First-principles data

We ran ωB97M-V//ωB97X-D3(BJ) on the gas-phase dissociation SiMe2(NH2)⁺ → SiMe2⁺ + NH2 (remark: not checked against measurements) and found that its dissociation energy at 0 K is 5.53 eV.
When the gas-phase dissociation Cu(nacnac)(NH3)⁺ → Cu(nacnac) + NH3⁺ (nacnac: N,N'-dimethyl-2,4-pentanediiminato) is calculated with ωB97M-V//ωB97X-D3(BJ) (remark: not checked against measurements), the dissociation energy at 0 K is 4.89 eV.
When the gas-phase dissociation Ni(CO)2(N2)⁺ → Ni(CO)(N2) + CO⁺ is calculated with ωB97M-V//ωB97X-D3(BJ) (remark: not checked against measurements; far from the other functionals; the double hybrid and the other functionals disagree), the dissociation energy at 0 K is 8.17 eV.
When the gas-phase dissociation InCl2(NEtMe)⁺ → InCl(NEtMe)⁺ (rearranged) + Cl is calculated with ωB97M-V//ωB97X-D3(BJ) (remark: not checked against measurements; the ion is at best metastable), the dissociation energy at 0 K is 2.82 eV.